First-principles data

TiV2C [Cmcm], Be in dilute solid solution
functional: r²SCAN
heat of solution of Be on C's site: 0.62 eV
heat of solution of Be on C's site at saturation: 0.99 eV
change of volume by one atom of Be on C's site: 6.2 Å³

Li4MgAl [Immm]
functional: r2SCAN+rVV10
net moment: 0.00 μB/atom

Ho5Tl4 (21-30) surface [P63/mcm]
functional: PBEsol
surface energy: 1.18 J/m2

Zr5TaC6 (1 0 -1) surface [C2/m]
functional: r²SCAN
work function: 3.68 eV

ZrRhCu2 (2 0 1) surface [Pmmn]
functional: the study of adsorption in HSE06+D4 (starting from r2SCAN's structures)
adsorption energy of H by HSE06+D4: -0.954 eV

Ti2VO4 [P4322]
functional: r2SCAN+U
energy of formation: -2.83 eV/atom

SrZn2As2 [P-3m1]
functional: an optimally tuned hybrid (PBE-based, with a spin-orbit correction)
computed excess of the least direct gap over the band gap, by the optimally tuned hybrid: 0.00 eV

Ag2HgGeTeSe3 [Cm]
functional: r²SCAN
bulk modulus: 42 GPa

Ta(NS2)8(AsF6)7F6 [C2/m]
functional: rev-vdW-DF2
net moment: 0.00 μB/atom

BaSn2P2 [R-3m]
functional: r²SCAN
shear modulus: 33 GPa
Young's modulus: 79 GPa

Sc5Si3 (0001) surface [P63/mcm]
functional: r²SCAN
adsorption energy of O by r2SCAN: -3.375 eV

Mn2VAl [Fm-3m], (110) surface
functional: r²SCAN
work function: 4.50 eV

Er3InS6 [Cmc21]
functional: r²SCAN
remark: 4f moments left out
net moment: 0.00 μB/atom

zincblende MgS, phosphorus substituting for sulfur
functional: the study of a defect (r2SCAN, against HSE06's band edges)
defect's formation energy in mid-gap, under the growth that favours it: 1.62 eV

Ba4Ag4Si2Te9 [Pbam]
functional: r²SCAN
net moment: 0.00 μB/atom

CuAlTeSe [Cc]
functional: r²SCAN
electronic permittivity by r2SCAN: 7.87

AlSiTe3 [P-31m], neutral tellurium vacancy, Te-rich
functional: r²SCAN
defect formation energy: 1.69 eV

ZrNb3C4 [R-3m]
functional: PBEsol
energy of formation: -0.70 eV/atom

ScSe2 [C2/m], interstitial Zn
functional: the study of a defect (r2SCAN, against HSE06's band edges)
defect's formation energy in mid-gap, under the growth that favours it: 1.46 eV
interstitial's formation energy in mid-gap, from its element: -0.24 eV

Ba4ZrN4 (1 0 -1) surface [P-1]
functional: r²SCAN
surface energy: 0.56 J/m2

Ba8Nb7O24 (0001) surface [P-3m1]
functional: r²SCAN
remark: on (0001), C next to Nb, H to O
energy of CH4's fragments side by side in r2SCAN: 2.39 eV

V12Ga3Ge (1 1 4) surface [Pmmm]
functional: r²SCAN
surface energy: 2.19 J/m2

TlThF5 [P21/c]
functional: r²SCAN
static permittivity that screens a point charge: 17.6

Sc2Ge2O7 [Fd-3m], lithium interstitial
functional: the study of a defect (r2SCAN, against HSE06's band edges, with one trapped carrier's self-interaction removed)
defect's formation energy in mid-gap, under the growth that favours it: 1.63 eV
interstitial's formation energy in mid-gap, from its element: -0.60 eV